{"formula": "TaZr2Si3C6", "sg": "P3m1", "xc": "MS2", "remark": "doubtful: the average over energy may be far from the value at the Fermi level itself, and can even change the other way", "D(E) averaged from about 0.4 eV below to about 0.4 eV above EF [states/eV per atom]": 0.236}
{"formula": "HfZr2Pt3Sn3", "sg": "Amm2", "xc": "HSE06 hybrid DFT", "E_f [eV/atom]": -0.96}
{"formula": "Ti5Fe", "sg": "P4/mmm", "xc": "DFT (PBEsol)", "volume [Å³ per atom]": 15.2}
{"formula": "SnCl3", "sg": "R-3", "xc": "optB88-vdW", "E_f [eV/atom]": -1.01}
{"formula": "GaTaO4 (gallium tantalate)", "sg": "Cmmm", "xc": "RS-DDH", "calculated minimum vertical band gap [eV]": 4.036}
{"formula": "AgZnVO4", "sg": "I-4", "xc": "DFT (PBEsol)", "remark": "without LO-TO splitting", "highest optical phonon frequency at Γ [cm⁻¹]": 827}
{"formula": "Cs3RbCu2P2", "sg": "Pm", "xc": "r2SCAN meta-GGA", "lowest optical-branch frequency at the BZ center (negative for an imaginary mode) [cm⁻¹]": 35.15}
{"formula": "TaPdZn2", "sg": "P4/mmm", "xc": "PET-OMat-S (machine-learned potential)", "lowest optical-branch frequency at the BZ center (negative for an imaginary mode) [cm⁻¹]": 98.84}
{"formula": "CuGaSSe", "sg": "I212121", "xc": "PBEsol+U", "volume [Å³ per atom]": 19.8}
{"formula": "Y2ScRh3Ni3In3", "sg": "Imm2", "case": "+1% biaxial strain in the (010) plane, other dimensions held", "xc": "DFT (PBEsol)", "remark": "without LO-TO splitting", "highest optical phonon frequency at Γ [cm⁻¹]": 226}
{"formula": "Al4GaN5", "sg": "Immm", "xc": "DFT (PBEsol)", "calculated bandgap energy [eV]": 3.03}
{"formula": "Ba2Cu2Cd2S5", "sg": "C2/m", "case": "uniaxial strain ∥ [001]: +2%, transverse dimensions constant", "xc": "DFT (PBEsol)", "total energy per atom referenced to zero strain [meV per atom]": 1.780, "longitudinal stress in uniaxial tension (+) or compression (−) [GPa]": 1.204}
{"formula": "Bi2P2Te4IBr3", "sg": "Cm", "xc": "r2SCAN+D3(BJ)", "electron effective mass m* [m_0]": 0.39}
{"formula": "Mo4W3Al", "sg": "Pmmm", "xc": "MACE-MPA-0 (machine-learned potential)", "lowest optical-branch frequency at the BZ center (negative for an imaginary mode) [cm⁻¹]": 91.43}
{"formula": "Zr2Si3C5", "sg": "I-4m2", "xc": "MACE-MPA-0 (machine-learned potential)", "Voigt–Reuss–Hill shear modulus [GPa]": 39.23, "aggregate Young's modulus Y (VRH) [GPa]": 109.5, "second-order elastic constant C11 [GPa]": 331.0, "second-order elastic constant C12 [GPa]": 40.75, "second-order elastic constant C13 [GPa]": 146.4, "second-order elastic constant C33 [GPa]": 257.0}
{"formula": "Ag2AlBSe4", "sg": "I-4", "xc": "r2SCAN meta-GGA", "volume [Å³ per atom]": 21.8}